According to hybrid DFT (HSE06), a neutral Se vacancy in BaAg2InSe4 in I-42m (32-atom cell) has a DOS within ~0.4 eV of EF of 0.175 states/eV per atom. At the DFT (PBEsol) level, an Alᵢ× center in orthorhombic AlPtMg in Pnma (24-atom cell) shows a DOS within ~0.4 eV of EF of 0.322 states/eV per atom.